compound  symmetry  theory  result  observed
BaPb3Br4F4  P4mm  HSE06  calculated least direct gap 3.95 eV  -
Rb4PdSb4  C2/m  r2SCAN+rVV10  calculated least direct gap 0.74 eV  -
Cs2BeMn2Te4  Ibam  HSE06  calculated least direct gap 2.88 eV  -
B3O4F  Pca21  r2SCAN  calculated least direct gap 9.66 eV  -
Ba3P14  P-3  HSE06  calculated least direct gap 2.04 eV  -
Li2CaB2O5  P2_1/m  r2SCAN  calculated least direct gap 4.97 eV  -
BiCuS2  P3m1  HSE06  calculated least direct gap 1.05 eV  BiCuS2 (Pnma): band gap = 1.65 eV (approximate value)
strontium tantalum oxynitride  Cc  HSE06  calculated least direct gap 2.43 eV; density 7.95 g/cm³; energy above competing phases -39 meV/atom  SrTaO2N (perovskite, I4/mcm): optical gap = 2.1 eV (powder, 298 K, diffuse reflectance onset)
Rb2Pd3Se4  Fmmm  HSE06  calculated least direct gap 1.89 eV  -
AgBi2S3Cl  P2_1/m  HSE06  calculated least direct gap 1.95 eV  -
KMo2F7  Fm-3m  HSE06  calculated least direct gap 3.15 eV; density 4.40 g/cm³  -
YAuO2  P6_3/mmc  r2SCANh  calculated least direct gap 3.66 eV; density 8.04 g/cm³; energy above competing phases 48 meV/atom  -